LAK on r2SCAN geometries run on amorphous In-Zn oxide (In:Zn = 5:1), O atom (bonded to 3 In; 3.61 Å from the defect) at interstitial H (charge +1; as a hydroxyl; nearest metals Zn at 2.3 Å, Zn at 2.3 Å, In at 2.5 Å, In at 2.6 Å and In at 2.7 Å) (remark: such values missed their lab check; a learned potential made the glass) finished: oxygen-17 quadrupolar coupling C_Q = 4.48 MHz
r2SCAN+rVV10 run on Sb_2 on clean InP(110), not reacted with the substrate (remark: this method missed its lab check) finished: flat-lying to heaped or upright conversion energy = 0.95 eV
r²SCAN run on cubic Y2O3, migration of the Pt interstitial, path: the lowest for long-range travel, charge 0 (remark: not checked against measurements) finished: lowest principal value of the migration dipole tensor, P_saddle − ⟨P_ground⟩ with the ground state averaged over its orientations (positive when it dilates the lattice) = -17.9 eV, ΔP_2 (ΔP_1 ≤ ΔP_2 ≤ ΔP_3), principal values of the saddle-point elastic dipole minus the orientation-averaged ground-state dipole, positive = expansive = -7.3 eV, max. principal value of the migration dipole tensor, transition state minus orientational average of the ground state (> 0 for expansion) = 2.5 eV
r2SCAN on r2SCAN+rVV10 geometries run on Sc-for-Zr substitution at the (010)-plane 180° ferroelectric domain wall in o-phase (Pca2_1) ZrO2, tetragonal order parameter of opposite sign on the two sides, polar layers in registry, local Pbca stacking, charge q = -1, defect at (0, 0, 0) referred to the nonpolar parent cell, 54 Å² of wall per defect, wall moves by O shifting across the cation plane (remark: not checked against measurements) finished: domain-wall motion barrier without the defect, for the same wall area = 0.688 eV
PBEsol on r2SCAN+rVV10 geometries run on (001)-oriented anatase TiO2/SiO2 superlattice, alternating 2 and 1 cation layers, stress-free, space group C2/c, axes of the ideal anatase cell with a ≤ b (remark: not checked against measurements) finished: average titanium Born charge along a = 5.71 e, mean Ti BEC along b = 5.71 e, average Born effective charge of Ti along the c axis = 4.60 e, average silicon Born charge along a = 3.90 e, mean Si BEC along b = 3.90 e, average Born effective charge of Si along the c axis = 4.26 e
HSE06 on r2SCAN geometries run on amorphous 3:2:1 indium-gallium-zinc oxide, In atom (bonded to 6 O; 2.65 Å from the defect) at interstitial H (charge +1; as a hydroxyl; nearest metals Ga at 2.4 Å, Ga at 2.6 Å, Ga at 2.6 Å, In at 2.6 Å and In at 2.9 Å) (remark: such values missed their lab check, which had only other elements; a learned potential made the glass) finished: ¹¹⁵In quadrupolar coupling constant C_Q = 213 MHz
PBEsol on HSE06 geometries run on monoclinic HfO2, Ta_Hf-Al_Hf, charge +1, spin 1/2, about C1 symmetry, nucleus: Hf with 7 O at 2.03 to 2.31 Å, 2.31 Å from the atom with the most spin (remark: a lower, rearranged state exists) finished: spin density integrated over the atom's Voronoi cell = -0.009 electrons
PBEsol on HSE06 geometries run on monoclinic Ga2O3, V_Ga-F_O, charge 0, spin 1, on the Ga site with 4 O at a mean 1.84 Å and the O site with 3 Ga at a mean 1.91 Å, about C1 symmetry, nucleus: F with 2 Ga at 1.95 to 1.97 Å, part of the defect, 7.39 Å from the atom with the most spin (remark: in a test radical the isotropic part was over 25% off the all-electron value) finished: isotropic part of the fluorine-19 hyperfine coupling = -0.11 MHz, ¹⁹F dipolar hyperfine coupling T (A∥ = A_iso + 2T) = 1.10 MHz
PBEsol run on cluster of 6 tin atoms on an octahedrally coordinated (1T) SnS2 monolayer, most stable configuration found, no reaction with the surface (remark: the same calculation in r2SCAN+rVV10 missed its lab check) finished: binding energy per atom relative to isolated adatoms (positive = bound) = 0.14 eV, adatom detachment energy (one atom, final state an isolated adatom) = 0.39 eV, dissociation energy into adsorbed 4-atom and 2-atom clusters = 0.62 eV, dissociation energy into adsorbed 3-atom and 3-atom clusters = 0.78 eV
HSE06-D3(BJ)//r2SCAN+rVV10 run on hydroxylated (111) surface of bixbyite-type In2O3, bearing 3.4 bridging OH groups per square nanometre, reaction O-H* + Ga(NMe2)3 → O-Ga(NMe2)2* + HNMe2 (first ligand exchange), 1.78 nm² simulation cell (remark: not checked against measurements; includes a rearrangement after desorption; the path is probably at a poor site) finished: desorption energy E_des (gaseous product) = -0.18 eV
r2SCAN+rVV10 run on AlN(10-10) (clean surface), etch step *AlCl + Cl2(g) → *AlCl-Cl + Cl (on 1 Al), where Cl is shared with Al (Cl2 splitting its Cl-Cl bond; once the site has reacted with 1 Cl2), lateral cell size: 0.93 nm² (remark: not checked against measurements; the product is barely a minimum) finished: energy of reaction (infinitely separated reactants to product) = -3.19 eV
ωB97M(2) with measured sublimation enthalpies run on reaction Ir(hfac)(CO)2(g) + 1/4 CH3OH(g) → Ir(s) + Hhfac(g) + 9/4 CO(g), Hhfac: hexafluoroacetylacetone (enol), hfac: hexafluoroacetylacetonate (remark: the same calculation in ωB97M-V missed its lab check) finished: ΔH_r at 298 K = 1.49 eV
PBEsol ΔSCF on r2SCAN+rVV10 geometries run on beta-Si3N4 (0001) (clean surface), N atom (bonded to C and W, and to Si of the surface) of intact adsorbed W(NtBu)2(NMe2)2, at a coverage of 0.67/nm² (remark: not checked against measurements; the surface is metastable, as it has a lower form; partly dissociated, with a bond stretched by over 18%; less sure, as electrons probably drifted into a level that the hole pulls down) finished: core-level N 1s binding-energy shift (relative to N bonded to C and W in gaseous W(NtBu)2(NMe2)2) = 0.71 eV
r2SCAN+rVV10 run on GaAs(110) with OH on every surface Ga and H on every surface As, one per atom, reaction O-H* + ZnEt2 → O-ZnEt* + C2H6 (first ligand exchange), 1.35 nm² simulation cell (remark: not checked against measurements) finished: ΔE_ads before reaction (negative if bound) = -0.87 eV, E(separated products) − E(separated reactants) = -1.47 eV, reaction energy ΔE, separated reactants → adsorbed products (before desorption) = -1.74 eV, desorption energy E_des (gaseous product) = 0.27 eV
LAK on r2SCAN geometries run on amorphous In-Ga-Zn oxide (In:Ga:Zn = 2:1:3), O atom (bonded to 1 In, 1 Ga and 1 Zn at 1.82 to 2.19 Å), defect-free, quenched sample 4 (remark: such values missed their lab check; a learned potential made the glass; the sign means little, as η is near 1) finished: oxygen-17 quadrupolar coupling C_Q = -5.07 MHz
PBEsol run on a 4-atom Mn cluster on bare β-Mo2N(001), unreacted with the surface (remark: the same calculation in r2SCAN+rVV10 missed its lab check; its magnetic state differs between methods) finished: flat-lying to heaped or upright conversion energy = 1.35 eV